Compound & Space group & Functional & Remark & Magnetic moment [μB/atom] \\
\hline
La3Sb & Cmcm & r²SCAN & - & 0.13 \\
NaHf2S4 & P2/m, #10 & r2SCAN+rVV10 & - & 0.00 \\
NaSrBi & P6_3/mmc, #194 & r2SCAN+rVV10 & - & 0.00 \\
LaPd5 & P6/mmm, #191 & GGA-PBEsol & - & 0.00 \\
CoMnO4 & Cmmm, #65 & r²SCAN & the magnetic order is undecided & 0.00 \\
KPCl6 & R-3, #148 & r2SCAN+rVV10 & - & 0.00 \\
Y2PoS & R-3m, #166 & GGA-PBEsol & - & 0.00 \\
A15 Nb3Sn & Pm-3n & GGA-PBEsol & - & 0.00 \\